silver germanide Ag₅Ge [R32] / optB88-vdW / formation energy: 0.07 eV/atom